Relaxed structures from a DFT study of interstitial O near the interface of Al2O3 on Ga-terminated GaAs(001)

They can include metastable forms and reference structures, such as a clean host or a free molecule. Learned potentials proposed many of the starting structures, and made any amorphous part.

A periodic cell (Al56As48Ga56H2O96), relaxed in r2SCAN:
258
Lattice="11.3358 0 0 0 11.3358 0 -0.0466 0.1965 31.2178" pbc="T T T"
Ga 7.996 2.549 0.148
O 1.753 4.111 0.244
Ga 8.665 8.703 0.156
Ga 2.586 8.857 0.236
Ga 5.8 5.502 0.332
Ga 0.108 11.279 0.298
O 9.686 3.126 0.448
Ga 5.23 0.439 0.488
Ga 2.864 2.915 0.98
As 10.101 4.47 1.529
As 1.313 7.203 1.495
As 7.058 7.277 1.483
As 4.09 10.059 1.73
As 9.892 10.073 1.732
As 1.327 1.355 1.909
As 6.898 1.44 1.902
As 4.369 4.45 1.959
Ga 8.433 5.75 2.928
Ga 5.625 8.626 3.012
Ga 0.005 3.001 3.121
Ga 2.73 5.873 3.056
Ga 11.304 8.558 3.055
Ga 8.462 0.069 3.186
Ga 2.774 0.038 3.299
Ga 5.678 2.98 3.349
As 9.863 7.128 4.443
As 9.859 1.586 4.513
As 1.418 4.393 4.538
As 4.189 7.251 4.482
As 7.025 9.977 4.536
As 4.205 1.513 4.633
As 7.13 4.435 4.581
As 1.325 9.943 4.593
Ga 11.264 0.115 5.925
Ga 5.606 5.814 5.914
Ga 11.284 5.774 5.929
Ga 8.464 8.545 5.914
Ga 5.641 0.084 5.991
Ga 2.788 2.956 6
Ga 8.486 2.966 5.986
Ga 2.793 8.596 5.985
As 9.864 10.008 7.328
As 1.349 1.51 7.369
As 7.055 1.534 7.372
As 4.226 4.384 7.363
As 9.895 4.364 7.388
As 1.364 7.178 7.372
As 7.027 7.184 7.369
As 4.203 10.017 7.391
Ga 2.777 0.095 8.794
Ga 8.471 0.092 8.758
Ga 5.622 2.947 8.786
Ga 11.277 2.922 8.795
Ga 2.796 5.778 8.779
Ga 8.443 5.757 8.787
Ga 5.622 8.605 8.797
Ga 11.289 8.619 8.779
As 4.207 1.513 10.186
As 9.866 1.488 10.21
As 1.378 4.346 10.156
As 7.034 4.344 10.225
As 4.191 7.204 10.213
As 9.853 7.198 10.178
As 1.37 10.014 10.232
As 7.058 10.031 10.175
Ga 11.303 5.776 11.545
Ga 5.645 0.093 11.592
Ga 2.76 2.923 11.57
Ga 8.419 2.87 11.632
Ga 5.617 5.797 11.619
Ga 8.444 8.613 11.609
Ga 11.294 0.103 11.655
Ga 2.784 8.599 11.683
As 9.907 4.321 12.918
As 4.155 4.351 12.948
As 1.386 1.542 13.048
As 1.334 7.132 13.046
As 6.994 7.261 13.041
As 4.266 10.043 13.041
As 9.882 9.982 13.05
As 7 1.462 13.098
Ga 8.493 5.764 14.233
Ga 2.89 0.168 14.429
Ga 5.493 2.949 14.395
Ga 11.283 2.988 14.435
Ga 2.78 5.702 14.439
Ga 11.311 8.591 14.494
Ga 8.437 11.317 14.495
Ga 5.552 8.611 14.594
As 6.998 4.444 15.562
As 9.875 1.494 15.793
As 9.838 7.044 15.813
As 1.587 9.972 15.768
As 4.006 7.187 15.887
As 4.124 1.649 15.98
As 1.364 4.315 15.95
As 7.091 9.954 16.083
Ga 8.223 2.895 16.876
Ga 0.224 0.19 16.962
Ga 5.622 5.811 17.03
Ga 5.813 0.396 17.213
Ga 0.163 5.976 17.312
Ga 8.21 8.014 17.336
Ga 2.381 2.717 17.594
Ga 2.647 8.576 17.669
O 6.992 1.781 17.869
O 6.667 7.15 17.939
O 0.905 7.677 17.889
H 5.035 4.743 18.023
O 1.289 1.233 18.178
O 8.701 3.7 18.441
O 11.164 10.403 18.413
O 4.313 8.389 18.629
O 4.783 11.227 18.676
Al 11.106 8.697 18.8
O 11.251 5.084 18.914
O 9.43 7.994 18.85
O 2.826 3.883 18.987
O 2.315 9.976 19.206
Al 7.54 2.429 19.486
Al 5.818 7.611 19.526
Al 1.116 11.286 19.545
Al 10.027 3.871 19.663
Al 4.018 9.745 19.774
Al 5.206 0.784 20.095
O 6.386 3.773 20.069
Al 4.384 4.043 20.071
Al 1.383 4.747 20.112
O 4.915 6.053 20.205
O 6.918 0.75 20.3
O 9.132 2.3 20.291
O 0.339 3.163 20.33
O 1.879 6.595 20.268
O 7.34 6.9 20.389
O 6.072 9.299 20.417
Al 8.882 7.675 20.57
O -0.019 8.591 20.578
O 4.349 2.227 20.681
Al 7.234 5.19 20.799
O 10.896 11.274 20.76
O 9.047 4.904 20.85
O 1.855 0.879 20.99
Al 3.462 6.692 21.027
O 3.83 8.442 21.149
O 8.735 9.355 21.098
Al 7.33 10.491 21.183
O 4.279 11.01 21.171
Al 9.737 1.12 21.339
O 3.077 4.648 21.26
Al 0.573 7.066 21.4
O 0.314 5.281 21.645
Al 10.401 9.794 21.577
Al 0.897 2.206 21.654
Al 3.386 1.18 21.812
O 9.89 7.124 22.039
O 8.565 0.232 22.206
Al 5.016 9.271 22.235
Al 9.995 5.248 22.385
O 6.756 5.202 22.515
O 10.767 1.842 22.605
O 2.161 2.735 22.807
O 6.467 10.322 22.822
O 3.539 6.547 22.9
Al 2.97 4.479 23.019
O 1.05 7.672 23.011
O 6.032 7.864 23.017
O 6.67 2.108 23.244
O 9.019 3.846 23.304
Al 5.384 6.179 23.31
O 10.748 9.677 23.31
O 3.983 0.843 23.449
Al 7.229 3.791 23.501
O 4.622 4.363 23.601
O 3.723 9.398 23.593
Al 7.653 0.331 23.734
Al 10.646 7.603 23.818
Al 2.644 7.911 23.79
Al 9.839 2.447 23.99
O 10.636 5.809 24.019
Al 7.133 8.844 24.076
O 1.487 0.678 24.267
Al 5.334 1.614 24.259
Al 3.074 10.886 24.447
Al 0.377 10.656 24.454
Al 1.535 2.565 24.603
O 2.025 4.434 24.551
O 8.24 10.175 24.552
O 8.763 7.792 24.669
O 8.759 1.374 24.811
O 11.153 3.073 24.954
O 1.757 9.672 25.004
O 6.806 4.211 25.148
O 5.282 6.278 25.064
O 6.411 0.484 25.186
Al 4.996 4.445 25.389
Al 10.863 4.794 25.399
O 4.675 2.637 25.507
O 2.322 7.171 25.467
Al 9.473 9.367 25.491
O 11.01 8.15 25.564
O 6.101 8.943 25.608
O 10.608 10.756 25.805
O 3.973 11.384 25.929
Al 2.239 5.448 26.016
Al 1.323 8.449 26.224
O 9.381 5.124 26.321
Al 5.841 7.322 26.33
Al 7.793 1.125 26.39
O 2.022 2.298 26.366
Al 5.631 10.511 26.357
Al 8.947 7.077 26.494
Al 3.697 1.72 26.594
O 3.752 4.848 26.639
Al 7.594 4.549 26.714
O 0.621 5.218 26.738
O 7.322 6.489 26.812
O 7.914 2.76 27.002
O 8.863 8.894 27.081
Al 10.541 11.081 27.528
O 4.606 7.216 27.581
O 6.677 11.453 27.578
O 9.08 0.67 27.747
Al 0.851 2.294 27.764
O 6.042 4.506 27.81
O 2.066 8.996 27.756
O 4.796 9.82 27.829
O 0.699 0.546 28.003
O 10.659 3.149 27.988
O 9.917 6.9 28.002
Al 10.378 5.155 28.111
O 4.332 1.65 28.214
Al 4.506 5.519 28.255
Al 8.994 2.612 28.4
Al 3.726 8.512 28.383
O 10.992 9.695 28.5
O 8.607 4.485 28.714
Al 9.64 8.543 28.749
Al 4.767 11.275 28.777
Al 1.398 10.34 28.919
O 1.848 2.838 29.113
O 3.023 5.385 29.102
Al 7.631 11.394 29.173
Al 6.953 4.855 29.294
O 2.987 11.286 29.303
Al 3.12 1.718 29.531
O 0.098 5.363 29.584
O 5.68 6.024 29.737
O 8.393 9.808 29.689
O 8.152 1.756 29.767
Al 1.705 4.575 29.783
O 3.515 8.498 30.067
O 5.957 11.39 30.077
H 10.764 0.938 30.349
O 9.813 7.757 30.467
O 1.154 10.139 30.71
O 6.948 4.247 30.947
O 3.933 1.97 31.05
Ga 10.949 6.358 31.122

A periodic cell (Al56As48Ga56H2O96, charge -2), relaxed in r2SCAN:
258
Lattice="11.3358 0 0 0 11.3358 0 -0.0466 0.1965 31.2178" pbc="T T T"
Ga 8.127 2.842 0.206
Ga 2.609 8.805 0.209
Ga 11.328 11.103 0.298
Ga 5.521 5.296 0.405
Ga 5.316 0.495 0.465
Ga 2.876 2.959 0.866
As 9.83 4.301 1.397
As 6.861 7.133 1.473
As 1.296 7.161 1.498
As 9.697 9.84 1.578
As 1.274 1.395 1.742
As 4.103 10.101 1.672
As 7.006 1.494 1.858
As 4.291 4.309 2.167
Ga 8.441 5.747 2.874
Ga 11.225 2.966 2.987
Ga 11.232 8.601 2.967
Ga 5.602 8.667 2.979
Ga 2.677 5.865 3.089
Ga 8.557 11.34 3.075
Ga 2.731 0.098 3.184
Ga 5.743 2.881 3.407
As 9.841 7.139 4.409
As 9.849 1.558 4.487
As 1.308 4.354 4.476
As 4.181 7.258 4.461
As 1.314 9.965 4.509
As 7.029 10.002 4.487
As 4.175 1.469 4.628
As 7.151 4.437 4.57
Ga 11.268 0.107 5.878
Ga 2.737 2.951 5.933
Ga 5.602 5.815 5.879
Ga 11.231 5.76 5.889
Ga 8.438 8.548 5.863
Ga 2.771 8.623 5.924
Ga 5.621 0.046 5.966
Ga 8.495 2.955 5.958
As 7.038 1.525 7.338
As 4.196 4.377 7.31
As 1.342 7.181 7.316
As 7.016 7.184 7.349
As 9.853 10.004 7.291
As 1.337 1.502 7.35
As 9.88 4.354 7.389
As 4.186 9.997 7.384
Ga 8.462 0.088 8.723
Ga 5.602 2.945 8.739
Ga 2.78 5.785 8.729
Ga 11.276 8.614 8.739
Ga 2.768 0.093 8.772
Ga 11.274 2.915 8.779
Ga 8.427 5.756 8.767
Ga 5.611 8.592 8.782
As 1.377 4.35 10.135
As 4.201 1.514 10.166
As 9.856 1.481 10.194
As 7.015 4.338 10.202
As 4.176 7.192 10.196
As 9.848 7.196 10.159
As 1.358 10.008 10.211
As 7.053 10.028 10.156
Ga 11.301 5.777 11.529
Ga 5.644 0.097 11.571
Ga 11.289 0.099 11.64
Ga 2.76 2.928 11.553
Ga 8.412 2.872 11.612
Ga 5.608 5.791 11.606
Ga 8.443 8.613 11.592
Ga 2.776 8.597 11.664
As 4.153 4.349 12.947
As 9.906 4.321 12.907
As 1.385 1.544 13.034
As 1.33 7.13 13.04
As 6.997 7.256 13.027
As 4.265 10.044 13.02
As 9.882 9.977 13.044
As 7 1.464 13.088
Ga 8.498 5.764 14.234
Ga 2.895 0.169 14.416
Ga 5.5 2.952 14.394
Ga 11.288 2.994 14.433
Ga 2.784 5.708 14.441
Ga 11.31 8.586 14.497
Ga 8.441 11.32 14.487
Ga 5.556 8.615 14.576
As 7.003 4.449 15.568
As 9.882 1.495 15.789
As 9.846 7.035 15.826
As 1.593 9.975 15.76
As 4.009 7.209 15.874
As 4.131 1.645 15.973
As 1.371 4.318 15.958
As 7.098 9.955 16.074
Ga 8.233 2.898 16.884
Ga 0.238 0.194 16.965
Ga 5.626 5.842 17.028
Ga 5.827 0.4 17.212
Ga 0.179 5.972 17.349
Ga 8.22 8.02 17.351
Ga 2.398 2.719 17.61
Ga 2.648 8.607 17.693
O 7.007 1.778 17.87
O 6.669 7.171 17.945
O 0.918 7.684 17.894
H 5.036 4.791 18.018
O 1.297 1.24 18.178
O 8.726 3.686 18.446
O 11.185 10.397 18.4
O 4.317 8.391 18.622
O 4.802 11.242 18.672
Al 11.126 8.7 18.827
O 11.263 5.074 18.942
O 9.447 8 18.852
O 2.863 3.872 18.987
O 2.337 10 19.202
Al 7.549 2.417 19.5
Al 5.82 7.608 19.559
Al 1.109 11.3 19.562
Al 10.044 3.841 19.686
Al 4.047 9.743 19.784
Al 5.223 0.784 20.105
O 6.393 3.768 20.066
Al 4.365 4.037 20.129
Al 1.374 4.746 20.186
O 4.886 6.05 20.248
O 6.934 0.744 20.311
O 9.134 2.279 20.3
O 1.826 6.607 20.308
O 0.349 3.147 20.351
O 7.355 6.878 20.379
O 6.101 9.301 20.394
Al 8.884 7.687 20.574
O 0.026 8.63 20.589
O 4.355 2.217 20.701
O 10.877 11.312 20.719
Al 7.275 5.165 20.802
O 9.065 4.859 20.86
O 1.847 0.884 21.014
Al 3.416 6.71 21.045
O 3.857 8.442 21.133
O 8.764 9.37 21.093
Al 7.345 10.485 21.215
O 4.296 11.001 21.158
O 3.016 4.635 21.266
Al 9.725 1.12 21.384
Al 0.514 7.062 21.464
Al 10.44 9.828 21.578
Al 0.89 2.211 21.71
O 0.335 5.237 21.726
Al 3.388 1.148 21.81
O 9.94 7.077 21.941
O 8.563 0.223 22.266
Al 4.999 9.232 22.296
Al 9.989 5.224 22.418
O 6.799 5.19 22.508
O 10.757 1.835 22.635
O 2.126 2.773 22.86
O 3.467 6.547 22.896
O 6.503 10.281 22.854
O 6.026 7.847 22.99
Al 2.91 4.531 23.064
O 0.986 7.651 23.082
O 6.669 2.071 23.211
Al 5.373 6.163 23.225
O 9.011 3.812 23.296
O 10.825 9.822 23.262
O 3.973 0.77 23.421
O 4.626 4.353 23.444
Al 7.229 3.751 23.482
O 3.688 9.357 23.609
Al 7.693 0.341 23.831
Al 10.558 7.607 23.89
Al 2.58 7.874 23.887
Al 9.864 2.463 24.039
Al 7.204 8.877 24.039
O 10.523 5.811 24.065
Al 5.321 1.567 24.205
O 1.494 0.687 24.346
O 8.814 8.039 24.292
Al 0.358 10.663 24.524
Al 3.042 10.864 24.471
Al 1.566 2.635 24.671
O 2.132 4.456 24.693
O 8.175 10.265 24.822
O 8.755 1.439 24.883
O 11.178 3.125 24.954
O 5.179 6.23 24.962
O 1.752 9.648 25.031
O 6.747 4.128 25.125
O 6.379 0.532 25.217
Al 4.94 4.398 25.234
O 4.56 2.609 25.352
Al 10.773 4.825 25.476
O 6.053 8.935 25.529
O 2.31 7.136 25.586
O 10.995 8.197 25.583
Al 9.415 9.242 25.62
O 10.581 10.724 25.879
O 3.968 11.367 25.934
Al 5.777 7.295 26.17
Al 1.296 8.442 26.271
Al 5.639 10.49 26.329
O 2.03 2.314 26.418
Al 2.286 5.429 26.378
Al 7.789 1.112 26.466
O 9.355 4.838 26.489
O 7.338 6.539 26.47
Al 3.705 1.722 26.561
O 3.921 4.71 26.63
Al 7.572 4.517 26.656
O 0.545 5.167 26.805
O 7.82 2.732 27.137
O 8.815 8.933 27.285
O 4.682 7.22 27.544
Al 8.322 7.27 27.643
Al 10.569 11.13 27.573
O 6.652 11.445 27.621
Al 0.872 2.315 27.809
O 2.112 9.033 27.762
O 4.832 9.814 27.826
O 9.047 0.612 27.853
O 6.229 4.771 27.872
O 0.752 0.573 28.037
O 10.663 3.06 28.099
Al 10.349 5.127 28.132
O 9.98 6.925 28.127
O 4.413 1.701 28.158
Al 4.505 5.512 28.177
O 2.662 5.645 28.379
Al 3.765 8.499 28.357
Al 8.953 2.73 28.507
O 11.109 9.752 28.523
Al 4.918 11.322 28.709
Al 9.903 8.6 28.942
Al 1.515 10.402 28.912
O 8.702 4.505 28.952
O 1.957 2.914 29.081
Al 7.741 11.409 29.227
O 7.545 7.063 29.282
O 3.096 11.33 29.28
Al 7.025 5.283 29.39
Al 3.221 1.759 29.487
Al 1.774 4.72 29.555
O 0.098 5.294 29.63
O 8.446 9.779 29.738
O 8.266 1.838 29.925
O 5.153 5.69 29.855
O 3.544 8.439 30.048
O 6.042 11.422 30.08
H 10.725 0.83 30.346
O 9.936 7.774 30.601
O 1.23 10.144 30.694
Ga 8.071 8.232 30.799
O 4.011 2.013 31.023
O 6.976 4.458 30.993
O 2.269 4.598 31.174
Ga 10.915 6.24 31.17

A periodic cell (Al56As48Ga56H2O96, charge +1, net moment 1 μB), relaxed in r2SCAN:
258
Lattice="11.3358 0 0 0 11.3358 0 -0.0466 0.1965 31.2178" pbc="T T T"
Ga 7.993 2.551 0.142
Ga 8.663 8.706 0.15
Ga 2.585 8.856 0.228
O 1.742 4.109 0.253
Ga 5.801 5.504 0.324
Ga 0.109 11.28 0.292
Ga 5.229 0.437 0.48
O 9.684 3.116 0.469
Ga 2.862 2.912 0.974
As 10.105 4.471 1.526
As 1.308 7.202 1.49
As 7.059 7.279 1.481
As 4.088 10.058 1.727
As 9.892 10.075 1.727
As 1.327 1.353 1.91
As 6.894 1.441 1.898
As 4.367 4.451 1.95
Ga 8.435 5.756 2.922
Ga 2.728 5.874 3.042
Ga 5.625 8.627 3.004
Ga 11.303 8.561 3.046
Ga 0.008 3.003 3.116
Ga 8.461 0.072 3.175
Ga 2.776 0.037 3.294
Ga 5.676 2.983 3.338
As 9.863 7.134 4.439
As 9.858 1.589 4.506
As 1.419 4.396 4.532
As 4.188 7.251 4.474
As 7.025 9.981 4.529
As 4.204 1.516 4.628
As 7.13 4.437 4.571
As 1.326 9.943 4.588
Ga 11.262 0.118 5.916
Ga 5.605 5.818 5.905
Ga 11.283 5.778 5.923
Ga 8.463 8.551 5.909
Ga 5.641 0.086 5.983
Ga 2.786 2.959 5.994
Ga 8.484 2.97 5.978
Ga 2.794 8.597 5.978
As 9.865 10.01 7.321
As 1.349 1.511 7.361
As 7.056 1.536 7.364
As 4.228 4.386 7.354
As 9.895 4.366 7.38
As 1.366 7.179 7.366
As 7.027 7.185 7.359
As 4.205 10.018 7.383
Ga 2.777 0.098 8.79
Ga 8.471 0.095 8.755
Ga 11.277 2.924 8.791
Ga 5.624 2.95 8.78
Ga 2.797 5.779 8.776
Ga 8.442 5.76 8.783
Ga 5.623 8.607 8.794
Ga 11.29 8.622 8.774
As 1.38 4.345 10.148
As 4.211 1.516 10.177
As 9.868 1.489 10.204
As 7.038 4.344 10.219
As 4.193 7.205 10.205
As 9.855 7.199 10.169
As 1.372 10.015 10.225
As 7.06 10.031 10.168
Ga 11.305 5.777 11.543
Ga 5.647 0.099 11.591
Ga 2.762 2.923 11.571
Ga 8.422 2.872 11.638
Ga 5.619 5.799 11.622
Ga 8.447 8.615 11.609
Ga 11.296 0.103 11.657
Ga 2.786 8.601 11.684
As 9.914 4.322 12.914
As 4.159 4.351 12.943
As 1.389 1.541 13.044
As 1.337 7.132 13.038
As 6.999 7.262 13.034
As 4.271 10.044 13.032
As 9.885 9.983 13.046
As 7.005 1.463 13.095
Ga 8.5 5.765 14.24
Ga 2.896 0.166 14.438
Ga 5.493 2.95 14.403
Ga 11.291 2.993 14.443
Ga 2.784 5.707 14.447
Ga 11.311 8.588 14.498
Ga 8.44 11.316 14.503
Ga 5.56 8.618 14.595
As 6.998 4.448 15.556
As 9.883 1.496 15.787
As 9.842 7.046 15.814
As 1.591 9.963 15.763
As 4.014 7.202 15.873
As 4.125 1.649 15.981
As 1.371 4.318 15.951
As 7.093 9.954 16.084
Ga 8.228 2.901 16.881
Ga 0.229 0.19 16.971
Ga 5.622 5.818 17.034
Ga 5.82 0.401 17.223
Ga 0.168 5.979 17.322
Ga 8.209 8.01 17.347
Ga 2.382 2.716 17.61
Ga 2.633 8.599 17.715
O 7.002 1.783 17.862
O 6.663 7.151 17.938
O 0.901 7.685 17.892
H 5.02 4.747 18.002
O 1.295 1.229 18.178
O 8.706 3.708 18.437
O 11.171 10.399 18.411
O 4.311 8.392 18.62
O 4.782 11.242 18.677
Al 11.095 8.695 18.81
O 11.255 5.085 18.914
O 9.424 7.989 18.852
O 2.833 3.885 18.988
O 2.326 9.977 19.207
Al 7.539 2.426 19.489
Al 5.812 7.608 19.534
Al 1.116 11.283 19.557
Al 10.029 3.871 19.666
Al 4.043 9.749 19.781
Al 5.201 0.795 20.106
O 6.383 3.773 20.061
Al 4.381 4.046 20.085
Al 1.382 4.751 20.125
O 4.903 6.045 20.198
O 6.915 0.757 20.295
O 9.135 2.298 20.281
O 0.343 3.163 20.327
O 1.874 6.602 20.271
O 7.332 6.896 20.389
O 6.07 9.307 20.392
Al 8.873 7.67 20.578
O -0.022 8.595 20.581
O 4.344 2.234 20.693
O 9.046 4.904 20.849
Al 7.235 5.184 20.8
O 10.893 11.271 20.755
O 1.853 0.878 20.991
Al 3.458 6.692 21.033
O 3.847 8.438 21.143
O 8.729 9.353 21.095
Al 7.326 10.492 21.178
O 4.278 11.014 21.172
Al 9.735 1.12 21.336
O 3.065 4.65 21.264
Al 0.567 7.068 21.406
O 0.309 5.282 21.644
Al 10.392 9.796 21.583
Al 0.895 2.206 21.656
Al 3.379 1.183 21.823
O 9.886 7.122 22.04
O 8.563 0.23 22.2
Al 5.012 9.268 22.252
Al 9.991 5.246 22.389
O 6.752 5.196 22.513
O 10.763 1.842 22.601
O 2.163 2.729 22.807
O 6.463 10.32 22.815
O 3.536 6.549 22.901
Al 2.965 4.476 23.024
O 1.046 7.67 23.015
O 6.033 7.861 23.015
O 6.666 2.103 23.242
O 9.016 3.843 23.301
Al 5.381 6.175 23.314
O 10.745 9.675 23.312
O 3.981 0.836 23.454
Al 7.225 3.785 23.501
O 4.618 4.364 23.599
O 3.717 9.393 23.596
Al 7.651 0.327 23.732
Al 10.643 7.601 23.824
Al 2.638 7.908 23.8
Al 9.836 2.444 23.99
O 10.634 5.806 24.02
Al 7.137 8.833 24.079
O 1.484 0.675 24.269
Al 5.333 1.608 24.261
O 8.239 10.17 24.546
Al 0.375 10.652 24.459
Al 3.07 10.883 24.453
Al 1.532 2.559 24.608
O 2.021 4.429 24.553
O 8.761 7.788 24.669
O 8.756 1.371 24.81
O 11.15 3.07 24.953
O 1.754 9.668 25.009
O 6.802 4.207 25.146
O 5.279 6.275 25.066
O 6.412 0.477 25.186
Al 4.992 4.442 25.389
Al 10.862 4.79 25.4
O 4.672 2.634 25.504
O 2.317 7.166 25.472
Al 9.47 9.366 25.493
O 11.006 8.148 25.568
O 6.101 8.938 25.607
O 10.604 10.755 25.807
O 3.972 11.381 25.933
Al 2.237 5.443 26.019
Al 1.32 8.445 26.231
O 9.38 5.121 26.322
Al 5.838 7.319 26.333
Al 7.788 1.125 26.39
O 2.021 2.296 26.369
Al 5.628 10.504 26.355
Al 8.946 7.074 26.496
Al 3.697 1.72 26.595
O 3.75 4.843 26.642
Al 7.592 4.547 26.71
O 0.618 5.213 26.741
O 7.32 6.485 26.812
O 7.915 2.76 27.002
O 8.859 8.891 27.082
Al 10.537 11.079 27.53
O 4.602 7.21 27.583
O 6.664 11.457 27.582
O 9.07 0.661 27.751
Al 0.851 2.291 27.767
O 6.044 4.503 27.813
O 2.067 8.993 27.76
O 4.799 9.814 27.829
O 0.697 0.544 28.006
O 10.659 3.145 27.988
O 9.917 6.897 28.004
Al 10.38 5.152 28.108
O 4.334 1.654 28.214
Al 4.508 5.513 28.256
Al 8.994 2.615 28.4
Al 3.728 8.509 28.386
O 10.992 9.693 28.5
O 8.613 4.483 28.72
Al 9.64 8.541 28.746
Al 4.781 11.279 28.766
Al 1.401 10.341 28.913
O 1.845 2.831 29.121
O 3.037 5.366 29.12
Al 7.636 11.396 29.168
Al 6.96 4.86 29.292
O 2.995 11.28 29.299
Al 3.122 1.712 29.528
O 0.103 5.361 29.582
O 5.69 6.032 29.735
O 8.394 9.807 29.689
O 8.156 1.757 29.769
Al 1.707 4.568 29.788
O 3.518 8.485 30.072
O 5.961 11.392 30.078
H 10.765 0.949 30.352
O 9.812 7.757 30.468
O 1.156 10.143 30.708
O 6.952 4.253 30.948
O 3.929 1.966 31.052
Ga 10.946 6.357 31.11
